First-principles data

Task: estimate the rev-vdW-DF2 result for the band of the Si-O stretch of O bonded to three La and Si (mixed with the symmetric La-O stretch of O bonded to three La and Si; one mode per cell) at the reacting site after the step O-H* + SiMe3(NMe2) → O-SiMe3* + HNMe2 on hydroxylated hexagonal La2O3(0001), with 10.0 OH per nm² (1.2 nm² cell) (remark: one of several forms of this termination; the product may have lower forms).
Answer: mean length of the stretching bonds 1.640 Å

Task: estimate the rev-vdW-DF2 result for the band of the antisymmetric N-H stretch of weakly hydrogen-bonded NH2 bonded to Hf and Si (the higher in wavenumber of 2 such; one mode per cell) at the reacting site after the step N-HfCl2(NH2)* + NH3 → N-HfCl(NH2)2* + HCl (earlier: HfCl4 binds at N-H and loses Cl as HCl, then NH3 replaces the grafted group's Cl with NH2, releasing HCl) on β-Si3N4(0001) with 6.0 NH2/nm² and 6.0 NH/nm² (cell covering 1.5 square nanometres) (remark: the product may have lower forms).
Answer: mean length of the stretching bonds 1.021 Å

Q: What does HSE06-D3(BJ) give for the band of the O-H stretch of hydrogen-bonded OH bonded to two Hf (4 modes per cell) on hydroxylated m-HfO2(001) (7.6 μ-OH per nm²) (cell covering 1.1 square nanometres)?
A: The mean length of the stretching bonds is 0.974 Å.

Task: estimate the DFT (PBEsol) result for the band of the O-H stretch of weakly hydrogen-bonded OH bonded to Si (the lower in wavenumber of 2 such; one mode per cell) at the reacting site before the step O-SiMe3* + SiCl4 → O-SiCl3* + SiMe3Cl (earlier: SiMe3(NMe2) binds at O-H and loses NMe2 as HNMe2) on (101) surface of α-cristobalite SiO2 with 4.9 Q³ silanols/nm² (cell covering 1.6 square nanometres).
Answer: mean length of the stretching bonds 0.984 Å

Q: What does r²SCAN+rVV10 give for the band of the Si-H stretch of SiH bonded to two Si and Sn (one mode per cell) at the reacting site after the step H* + H* → H2(g) (at neighbouring atoms of two dimers in one row (Si-H and Sn-H)) on (2×1) phase of H-covered Si(001) (cell covering 2.4 square nanometres) (remark: the product may have lower forms)?
A: The mean length of the stretching bonds is 1.496 Å and the Cartesian force constant between the bond's two atoms (along the bond) is 15.8 eV/Å².

Task: estimate the DFT (PBEsol) result for the band of the antisymmetric Mo-O stretch of O bonded to Ir and Mo (one mode per cell) at the reacting site before the step MoO2Cl* → MoO2* + Cl* (earlier: MoO2Cl2 dissociates at its bond to Cl) on clean Ir(111) surface (cell covering 1.0 square nanometres).
Answer: mean length of the stretching bonds 1.774 Å

Task: estimate the r²SCAN+rVV10 result for the band of the C-H stretch of CH bonded to two C and O (one mode per cell) at the reacting site after the step O-AlMe(OiPr)* + H2O → O-Al(OH)(OiPr)* + CH4 (earlier: AlMe2(OiPr) monomer binds at O-H and loses Me as CH4) on amorphous InGaZnO4 slab bearing 6.9 OH per square nanometer of surface (cell covering 1.2 square nanometres) (remark: one small patch, and a learned potential made the glass; the product may have lower forms).
Answer: mean length of the stretching bonds 1.096 Å and Cartesian force constant between the bond's two atoms (along the bond) 29.3 eV/Å²

Task: estimate the r²SCAN+rVV10 result for the band of the C-H stretch of CH3 bonded to C (the lower in wavenumber of 2 such; 2 modes per cell) at the reacting site after the step SiH3(NiPr2) → SiH3* + NiPr2* on clean Mo(110) surface (cell covering 1.1 square nanometres) (remark: the product may have lower forms).
Answer: mean length of the stretching bonds 1.101 Å and Cartesian force constant between the bond's two atoms (along the bond) 27.4 eV/Å²

Q: What does rev-vdW-DF2 give for the band of the symmetric C-H stretch of CH3 bonded to Si (3 modes per cell) at the reacting site before the step O-SiMe3* + ZnEt2 → O-ZnEt* + SiMe3Et (earlier: SiMe3(NMe2) binds at O-H and loses NMe2 as HNMe2) on surface-hydroxylated α-Al2O3(0001) with bridge-bonded OH at an areal density of 15.3 nm⁻² (cell covering 1.4 square nanometres)?
A: The mean length of the stretching bonds is 1.104 Å.

Q: What does r²SCAN+rVV10 give for the band of the O-H stretch of hydrogen-bonded OH bonded to three Ti (the higher in wavenumber of 2 such; one mode per cell) at the reacting site after the step O-H* + MoO2Cl2 → O-MoO2Cl* + HCl on TiN(111) with 1 ML O in the next-layer N positions and H on one third of the O (cell covering 0.9 square nanometres) (remark: an idealized termination; the product may have lower forms)?
A: The mean length of the stretching bonds is 0.978 Å, the Cartesian force constant between the bond's two atoms (along the bond) is 41.7 eV/Å² and the hydrogen-bond length from H to O is 1.89 Å.